DFT results

With r2SCAN+rVV10, we obtain for FrLi2I3 in P-4m2 a per-atom electron population of the occupied I(5p) states of 5.7 and an occupied I 5p band centre relative to the VBM of -0.96 eV.
Calculations on MgTi2Co3 in P4/mmm with r2SCAN meta-GGA yield a per-atom electron population of the occupied Ti(3d) states of 3.0, an occupied Ti 3d band center relative to the Fermi level of -2.28 eV, a per-atom electron population of the occupied Co(3d) states of 7.9 and an occupied Co 3d band center relative to the Fermi level of -2.05 eV.
Calculations on C12H12N2O4 in P-1 with r2SCAN+rVV10 yield a per-atom electron population of the occupied N(2p) states of 3.6 and an occupied N 2p band centre relative to the VBM of -6.03 eV.
Calculations on La2Ni3Rh in R-3m with r2SCAN meta-GGA yield a per-atom electron population of the occupied Rh(4d) states of 8.3 and an occupied Rh 4d band center relative to the Fermi level of -2.69 eV.
Calculations on Y4Ni2In5 in P2/m with r2SCAN meta-GGA yield a per-atom electron population of the occupied Y(4d) states of 2.2, an occupied Y 4d band center relative to the Fermi level of -2.05 eV, a per-atom electron population of the occupied Ni(3d) states of 8.9, an occupied Ni 3d band center relative to the Fermi level of -1.87 eV, a per-atom electron population of the occupied In(5s) states of 1.1 and an occupied In 5s band center relative to the Fermi level of -5.61 eV.
Calculations on TlLaP2Se6 in P21/c with r2SCAN+rVV10 yield a per-atom electron population of the occupied Tl(6s) states of 2.0, an occupied Tl 6s band centre relative to the VBM of -3.90 eV, a per-atom electron population of the occupied Tl(6p) states of 0.9, a per-atom electron population of the occupied La(5d) states of 1.7, a per-atom electron population of the occupied La(4f) states of 0.2 and an occupied La 4f band centre relative to the VBM of -1.30 eV.
Calculations on V6GaAl in Pm-3 with r2SCAN meta-GGA yield a per-atom electron population of the occupied V(3d) states of 4.0, an occupied V 3d band center relative to the Fermi level of -1.49 eV, a per-atom electron population of the occupied Ga(4s) states of 1.2, an occupied Ga 4s band center relative to the Fermi level of -7.25 eV, a per-atom electron population of the occupied Ga(4p) states of 2.8 and an occupied Ga 4p band center relative to the Fermi level of -2.81 eV.
With r2SCAN meta-GGA, we obtain for BiGa2SbO8 in Cmmm a per-atom electron population of the occupied Ga(4p) states of 0.7, an occupied Ga 4p band centre relative to the VBM of -3.85 eV, a per-atom electron population of the occupied Sb(5s) states of 0.7, an occupied Sb 5s band centre relative to the VBM of -8.38 eV, a per-atom electron population of the occupied Sb(5p) states of 1.1 and an occupied Sb 5p band centre relative to the VBM of -4.88 eV.
With r2SCAN meta-GGA, we obtain for Sr2ScPd4Ge3 in P-4m2 a per-atom electron population of the occupied Sc(3d) states of 1.8, an occupied Sc 3d band center relative to the Fermi level of -2.22 eV, a per-atom electron population of the occupied Pd(4d) states of 9.3, an occupied Pd 4d band center relative to the Fermi level of -3.53 eV, a per-atom electron population of the occupied Ge(4s) states of 1.5 and an occupied Ge 4s band center relative to the Fermi level of -8.79 eV.
With r2SCAN meta-GGA, we obtain for MgIn2GaSn2 in Ibam a per-atom electron population of the occupied Ga(4p) states of 1.9, an occupied Ga 4p band center relative to the Fermi level of -4.26 eV, a per-atom electron population of the occupied Sn(5s) states of 1.4, an occupied Sn 5s band center relative to the Fermi level of -7.16 eV, a per-atom electron population of the occupied Sn(5p) states of 2.9 and an occupied Sn 5p band center relative to the Fermi level of -2.97 eV.
With r2SCAN meta-GGA, we obtain for LaAgAl3 in I-4m2 a per-atom electron population of the occupied Al(3p) states of 2.3 and an occupied Al 3p band center relative to the Fermi level of -2.77 eV.
Calculations on RbHBrF in Cm with r2SCAN+rVV10 yield a per-atom electron population of the occupied F(2p) states of 5.6 and an occupied F 2p band centre relative to the VBM of -4.52 eV.
Calculations on Sr3Pd3Sn in Cmcm with r2SCAN meta-GGA yield a per-atom electron population of the occupied Pd(4d) states of 9.6, an occupied Pd 4d band center relative to the Fermi level of -2.81 eV, a per-atom electron population of the occupied Sn(5s) states of 1.6, an occupied Sn 5s band center relative to the Fermi level of -7.36 eV, a per-atom electron population of the occupied Sn(5p) states of 3.4 and an occupied Sn 5p band center relative to the Fermi level of -2.32 eV.
With r2SCAN meta-GGA, we obtain for LuNi2B2C in I4/mmm a per-atom electron population of the occupied B(2p) states of 2.6, an occupied B 2p band center relative to the Fermi level of -5.11 eV, a per-atom electron population of the occupied C(2p) states of 3.4 and an occupied C 2p band center relative to the Fermi level of -5.30 eV.
With r2SCAN meta-GGA, we obtain for In5Ga2Sn in P-1 a per-atom electron population of the occupied Ga(4p) states of 2.0, an occupied Ga 4p band center relative to the Fermi level of -3.38 eV, a per-atom electron population of the occupied Sn(5s) states of 1.5, an occupied Sn 5s band center relative to the Fermi level of -6.73 eV, a per-atom electron population of the occupied Sn(5p) states of 2.4 and an occupied Sn 5p band center relative to the Fermi level of -2.84 eV.
Calculations on SbAsTe3 in C2/m with r2SCAN+rVV10 yield a per-atom electron population of the occupied Sb(5s) states of 1.9, an occupied Sb 5s band centre relative to the VBM of -8.86 eV, a per-atom electron population of the occupied Sb(5p) states of 2.7, an occupied Sb 5p band centre relative to the VBM of -4.10 eV, a per-atom electron population of the occupied As(4s) states of 1.9 and an occupied As 4s band centre relative to the VBM of -10.97 eV.
Calculations on V4Rh5 in I4/mmm with r2SCAN meta-GGA yield a per-atom electron population of the occupied V(3d) states of 3.8, an occupied V 3d band center relative to the Fermi level of -2.11 eV, a per-atom electron population of the occupied Rh(4d) states of 8.2 and an occupied Rh 4d band center relative to the Fermi level of -3.33 eV.
Calculations on BaRhIn in P21/c with r2SCAN meta-GGA yield a per-atom electron population of the occupied In(5p) states of 2.2 and an occupied In 5p band center relative to the Fermi level of -1.91 eV.
With r2SCAN+rVV10, we obtain for C24H24Cl6Sb in P-1 a per-atom electron population of the occupied C(2p) states of 3.1, a per-atom electron population of the occupied Sb(5s) states of 1.1, an occupied Sb 5s band center relative to the Fermi level of -10.99 eV, a per-atom electron population of the occupied Sb(5p) states of 2.2, a per-atom electron population of the occupied H(1s) states of 0.7 and an occupied H 1s band center relative to the Fermi level of -5.57 eV.
Calculations on milotaite (PdSbSe) with r2SCAN meta-GGA yield a per-atom electron population of the occupied Pd(4d) states of 9.1, an occupied Pd 4d band center relative to the Fermi level of -3.60 eV, a per-atom electron population of the occupied Sb(5s) states of 1.8, an occupied Sb 5s band center relative to the Fermi level of -9.39 eV, a per-atom electron population of the occupied Sb(5p) states of 2.9 and an occupied Sb 5p band center relative to the Fermi level of -3.73 eV.
With r2SCAN meta-GGA, we obtain for Ba2Ag3P4 in Ibam a per-atom electron population of the occupied Ba(5p) states of 6.0, an occupied Ba 5p band center relative to the Fermi level of -13.74 eV, a per-atom electron population of the occupied Ag(4d) states of 9.8, an occupied Ag 4d band center relative to the Fermi level of -5.13 eV, a per-atom electron population of the occupied P(3p) states of 4.2 and an occupied P 3p band center relative to the Fermi level of -3.39 eV.
Calculations on NaUVO6 in P21/c with r2SCAN meta-GGA yield a per-atom electron population of the occupied U(6d) states of 1.7, an occupied U 6d band centre relative to the VBM of -3.38 eV, a per-atom electron population of the occupied U(5f) states of 2.6, an occupied U 5f band centre relative to the VBM of -1.80 eV, a per-atom electron population of the occupied V(3d) states of 2.9 and an occupied V 3d band centre relative to the VBM of -3.38 eV.
Calculations on CsLiPuBr6 in P-31c with r2SCAN+U yield a per-atom electron population of the occupied Cs(5p) states of 6.0, an occupied Cs 5p band centre relative to the VBM of -6.49 eV, a per-atom electron population of the occupied Pu(6d) states of 2.3, a per-atom electron population of the occupied Pu(5f) states of 4.9, an occupied Pu 5f band centre relative to the VBM of -1.56 eV and a per-atom electron population of the occupied Br(4p) states of 5.4.
Calculations on Hf4Pd15In in P4/mmm with r2SCAN meta-GGA yield a per-atom electron population of the occupied In(5p) states of 1.9 and an occupied In 5p band center relative to the Fermi level of -3.80 eV.